Simulation summary

* ScAu2 [I4/mmm], substitutional Ti impurity at the Sc site (Ti_Sc), site fraction 1/9: PBEsol a-axis lattice constant 3.493 Å, c 8.663 Å, average nearest-neighbor distance at the 10-coordinate dopant site 2.833 Å, ΔV_atom/V_atom -0.906 %
* GeSiCSn [P3m1], (11-20) face, film thickness 3.8 Å: PBE E_vac − E_VBM 4.73 eV
* ScInN2, (11-20)-oriented slab, around 8 Å thick, {110} surface in the parent cubic setting: HSE06 electron affinity 3.52 eV
* SnPb2Ge3 [I-4m2], (100) face, film thickness 4.5 Å: LDA E_vac − E_VBM 4.59 eV